CsNaPuO₃ (cesium sodium plutonium oxide) (P2₁/m, #11)
functional: r2SCAN
distance to the convex hull: 58 meV atom⁻¹
atomization energy per atom: 4.71 eV atom⁻¹
ρ: 6.17 g/cm^3
formation energy with SOC: -2.475 eV atom⁻¹

Cr₂PaNpO₈ (chromium protactinium neptunium oxide) (C2, #5)
functional: HSE06
computed band gap Eg: 2.9 eV

intermetallic TiTa₂W₃ (P4/mmm, #123)
functional: r2SCAN
V/N: 17 Å³/atom

PdRh₂Te₆ (palladium rhodium telluride) (P3̄1m, #162)
functional: r2SCAN+rVV10
closest Rh–Te contact distance: 2.65 Å
closest Pd–Te contact distance: 2.71 Å

Y2Sc3Pt2 (C2/m)
functional: r2SCAN
magnitude of the spin contribution to the yttrium magnetic moment in the presence of SOC: 0.18 μB
magnitude of the spin contribution to the scandium magnetic moment in the presence of SOC: 0.14 μB
total ms (with SOC): 1.97 μB per formula unit

intermetallic Sr₂Pd₃Zn₄Al (P4̄m2, #115)
functional: r2SCAN
closest Pd–Zn contact distance: 2.56 Å
closest Zn–Al contact distance: 2.60 Å
closest Sr–Pd contact distance: 3.25 Å

NiGaCrO₄ (nickel gallium chromium oxide) (P4₁22, #91)
functional: r2SCAN+U
electron DOS effective mass: 1.1 m_e
conduction-band effective DOS at 300 K: 2.7e+19 cm⁻³
separation between the lowest conduction band and the next one of the same spin: 0.02 eV
hole mass: 14 m_e
hole DOS effective mass: 20 m_e
effective density of states at the valence band edge at 300 K: 2.3e+21 cm⁻³

MoMn4Ga (F-43m)
functional: r2SCAN
occupation n_4d per Mo atom: 5.4
molybdenum 4d band centre (filled states only, Fermi level at zero): -2.58 eV
occupation n_3d per Mn atom: 5.9
manganese 3d band centre (filled states only, Fermi level at zero): -2.48 eV
occupation n_4s per Ga atom: 1.2
gallium 4s band centre (filled states only, Fermi level at zero): -7.77 eV